Calculated properties

At the PBEsol on r²SCAN geometries level, Ru migration by the vacancy mechanism in NbN (P-6m2) (on Nb's site, paired with a vacancy of Nb) (remark: the same calculation in r2SCAN missed its lab check) shows a Q at fixed vacancy concentration of 2.23 eV.